DFT results

1. germanium, Li_{Ge} center, 1E20 defects/cm3 of charge -3, Li shifted off its lattice site (interstitial-like, adjacent vacancy), no phonon scattering by carriers, single-mode RTA, 300 K: PBEsol (partly with r2SCAN force constants) + T-matrix and Boltzmann transport (remark: the same calculation in r2SCAN missed its lab check on dopants that give free carriers; rough, as its electronic state depends on the k-points; the host's gap nearly or wholly closes in this functional; rough, as a distortion around the defect is nearly unstable; the force constants are rough; sensitive to a small gap between the defect's levels) vibrational frequency below which modes carry 50% of the phonon heat flux 0.65 THz, phonon mean free path (MFP) at which cumulative κ reaches 50% of the total 1100 nm
2. [MoO2F3(OH)]3- in aqueous media, distorted Oh, 2S+1 = 2: ωB97M-V/SMD//B3LYP-D4 with no outer waters highest occupied MO energy -6.510 eV, ε_LUMO (orbital may be diffuse) 1.129 eV, implicit solvation energy -1934.0 kJ mol⁻¹, μ (center-of-mass origin) 2.50 D